Calculated properties

* rhombohedral AgHF$_{2}$ [R$\bar{3}$m]: DFT (PBEsol) ΔH$_{f}$ -1.27 eV/atom
* rhombohedral NiRu$_{3}$Li$_{4}$O$_{8}$ [R$\bar{3}$m]: DFT-LDA (remark: doubtful) ΔH$_{f}$ -1.60 eV/atom
* cubic AlAgCu$_{2}$ [Fm$\bar{3}$m]: DFT (r2SCAN) ΔH$_{f}$ -0.07 eV/atom
* monoclinic Ni$_{2}$Pd$_{2}$GeSi$_{3}$ [Pm]: DFT (PBEsol) ΔH$_{f}$ -0.52 eV/atom
* cubic BiPt [Pm$\bar{3}$m]: MACE-MPA-0 (machine-learned potential) ΔH$_{f}$ -0.04 eV/atom
* rhombohedral Mn$_{2}$Ti$_{6}$BC$_{4}$ [R$\bar{3}$m]: DFT (PBE) ΔH$_{f}$ -0.46 eV/atom
* Zr$_{2}$S$_{3}$Se, nanosheet: DFT (r2SCAN) ΔH$_{f}$ -1.73 eV/atom
* orthorhombic SnMg$_{3}$Se$_{2}$Te$_{2}$ [Pmmm]: DFT (r2SCAN) ΔH$_{f}$ -0.91 eV/atom
* rhombohedral Cu$_{2}$AgCo$_{2}$ [R$\bar{3}$m]: DFT (PBEsol) ΔH$_{f}$ 0.17 eV/atom
* Hf3N4 [I-43d]: rev-vdW-DF2 (remark: doubtful: it includes the strain energy of another functional's geometry) ΔH$_{f}$ -1.78 eV/atom
* Bi$_{4}$SSe$_{5}$, nanosheet: DFT (PBE) (remark: doubtful: it includes the strain energy of another functional's geometry) ΔH$_{f}$ -0.36 eV/atom
* hexagonal VNbTaN$_{3}$ [P$\bar{6}$m2], P$\bar{6}$m2 site ordering, fraction of unlike pairs = 14%: DFT-LDA ΔH$_{f}$ -1.54 eV/atom
* trigonal In$_{3}$Ag$_{2}$Au$_{3}$Pd$_{4}$ [P$\bar{3}$m1]: DFT-LDA (remark: doubtful: it includes the strain energy of another functional's geometry) ΔH$_{f}$ -0.29 eV/atom
* In4BAl3N8 [Cm]: DFT-LDA (remark: doubtful: it includes the strain energy of another functional's geometry) ΔH$_{f}$ -0.67 eV/atom
* trigonal PtNa$_{2}$Si$_{2}$ [P$\bar{3}$m1]: DFT (r2SCAN) ΔH$_{f}$ 0.03 eV/atom
* SrLa [Cmmm]: DFT (r2SCAN) ΔH$_{f}$ 0.16 eV/atom
* Li2Be2GeS [P4mm]: RPBE (remark: doubtful: it includes the strain energy of another functional's geometry) ΔH$_{f}$ -0.36 eV/atom
* tetragonal La$_{2}$CaSe$_{4}$ [I$\bar{4}$2d]: DFT (PBEsol) ΔH$_{f}$ -2.05 eV/atom
* tetragonal Zn$_{2}$NiTi [P4/mmm]: DFT (PBE) (remark: doubtful: it includes the strain energy of another functional's geometry) ΔH$_{f}$ -0.17 eV/atom
* GaLu3O6 [Cm]: DFT (PBEsol) (remark: doubtful: it includes the strain energy of another functional's geometry) ΔH$_{f}$ -3.02 eV/atom
* monoclinic In$_{4}$NSb$_{3}$ [Cm]: PET-MAD-S 1.6 (machine-learned potential) ΔH$_{f}$ -0.02 eV/atom
* Cu3Co [Imm2]: WC ΔH$_{f}$ 0.14 eV/atom
* V3GeTe5Se [Fmm2]: PET-MAD-S 1.6 (machine-learned potential) ΔH$_{f}$ -0.22 eV/atom
* monoclinic In$_{3}$Sc$_{2}$YN$_{6}$ [C2/m]: DFT (PBE) (remark: doubtful: it includes the strain energy of another functional's geometry) ΔH$_{f}$ -0.69 eV/atom
* Mn2FePtNi4 [Pmm2]: DFT (r2SCAN) (remark: doubtful: it includes the strain energy of another functional's geometry) ΔH$_{f}$ -0.20 eV/atom
* tetragonal Ni$_{6}$ZrHfB [P4mm]: DFT (PBE) ΔH$_{f}$ -0.47 eV/atom
* monoclinic BiScCaTe$_{2}$Se$_{2}$ [P2/m]: DFT (PBE) (remark: doubtful: it includes the strain energy of another functional's geometry) ΔH$_{f}$ -1.09 eV/atom
* Co2PtAl4 [Cm]: WC (remark: doubtful: it includes the strain energy of another functional's geometry) ΔH$_{f}$ -0.53 eV/atom
* hexagonal CuAl$_{2}$Co [P$\bar{6}$m2]: DFT (PBEsol) (remark: doubtful: it includes the strain energy of another functional's geometry) ΔH$_{f}$ -0.14 eV/atom
* TiSiO4 [P2]: DFT (r2SCAN) (remark: doubtful: it includes the strain energy of another functional's geometry) ΔH$_{f}$ -3.11 eV/atom
* rhombohedral SnIn$_{5}$ [R32]: DFT (PBEsol) ΔH$_{f}$ 0.01 eV/atom
* tetragonal Zn$_{8}$PtV$_{3}$ [P4/mmm]: DFT (r2SCAN) (remark: not the ground state; doubtful: it includes the strain energy of another functional's geometry) ΔH$_{f}$ -0.16 eV/atom